First-principles data

We ran r2SCAN+rVV10 on a (120)-oriented surface of SiSF$_{8}$ (P-4) and found that its surface energy γ is 0.05 J m⁻².
We ran DFT-r2SCAN on MoTcB$_{4}$ (Pmmn) (spin-orbit: if heavy) and found that its ρ$_{ph}$(300 K) along the best-conducting direction (r2SCAN, SOC-corrected where applicable) is 5.31 uOhm cm, its r2SCAN electrical resistivity anisotropy ratio (max/min, including any SOC correction) is 5.41, its resistivity due to phonon scattering at 77 K, calculated with Ziman's formula is 0.61 uOhm cm, its temperature coefficient of the phonon-limited resistivity at room temperature (r2SCAN, with any spin-orbit correction) is 0.484 % per K, its Drude momentum relaxation time of electrons at room temperature in r2SCAN, with any spin-orbit coupling correction included is 21.0 fs and its r2SCAN plasma energy including any spin-orbit correction is 4.61 eV.
We ran G₀W₀@r2SCAN on SrI$_{2}$·6H$_{2}$O (P321) (gap: G0W0) and found that its calculated minimum direct G0W0 band gap without excitonic effects is 6.06 eV.
We ran r2SCAN+rVV10 on CaCo$_{2}$O$_{4}$ (P2/m) and found that its enthalpy of formation is -1.92 eV atom⁻¹.
We ran r2SCAN+U on a (001)-oriented surface of Ag$_{3}$Cu$_{5}$O$_{4}$ (C2/m) and found that its surface energy γ is 0.68 J m⁻².
When Sr4PtBi2 (I-42d) is calculated with r2SCAN+rVV10, the average volume per atom is 34.0 Å³ per atom.
When Mn2Co (I4/mmm) is calculated with DFT-PBEsol, the intrinsic (phonon-limited) resistivity along the easy transport direction at room temperature is 20.62 uOhm cm, the magnitude of the average transport spin polarization (electron–phonon scattering only) is 0.00 % and the highest spin polarisation of the phonon-limited conductivity along any direction is 0.00 %.
We ran r2SCAN+rVV10 on LiAsSe$_{2}$ (P2$_{1}$/c) and found that its total magnetic moment per atom is 0.00 μ_B/atom.